With HISS, we obtain for substitutional N at the O site with added H near the interface between amorphous Al2O3 and bixbyite In2O3(001) (7.2 Å inside the bixbyite In2O3 layer, measured from interface 1) (remark: one site in one model; a metastable level in HSE06; the passivant doesn't stay bonded at the defect; a nearby site is lower; a lower state of another sort isn't counted; includes a wider rearrangement of the stack; an unsure charge correction; its depth differs with its charge; the same calculation in HSE06 missed its lab check) a (+5/+4) charge-transition level measured from the valence-band top of bixbyite In2O3 of 2.40 eV.